Computed values

When the (100) surface of Sn2Cu2La (P4/nmm) (4.5 Å thin film) is calculated with PBE+D3(BJ) (remark: doubtful: it includes the strain energy of another functional's geometry), the surface energy is 1.2 J/m2.
When the (110) surface of AlGa2As3 (Cmc21) (11.8 Å thin film) is calculated with DFT (PBEsol), the surface energy is 0.7 J/m2.